| compound | symmetry | case | method | remark | highest phonon wavenumber at q = 0 (without LO–TO splitting) [cm⁻¹] |
|---|---|---|---|---|---|
| KSrSb | P4/nmm | - | PET-OMat-S (machine-learned potential) | without LO-TO splitting | 135 |
| BaLa2SnO6 (barium lanthanum tin oxide) | R3 | ε_[0001] = +1.5%, uniaxial | DFT-PBEsol | without LO-TO splitting | 554 |